DFT results

When the (010) ScCoTiSi2 surface in C2/m, No. 12 (film 7.7 angstroms in thickness) is calculated with r2SCAN+rVV10, the calculated band gap is 0.00 eV.
When Cu3AgZn2Sn2S8 in P1, No. 1 is calculated with PBEsol, the energy of formation is -0.43 eV/atom.